PBEsol ΔSCF on r2SCAN+rVV10 geometries run on fluorinated monoclinic HfO2(-111), with 18.3 F per nm², surface F atom (bonded to 2 Hf, and to Zr of the adsorbate; 0.4 Å below the adsorbate-free surface's top heavy atom; F-Hf 2.05 to 2.57 Å, F-adsorbate Zr 2.50 Å) beside intact adsorbed Zr(NMe2)4, coverage 0.76 per nm² (remark: its lab check passed, but had no case like this; the surface is metastable, as it has a lower form; a bond of the surface opens) finished: F 1s core ionization energy (relative to the vacuum level of the surface with no adsorbate, calibrated using one experimental peak) = 692.18 eV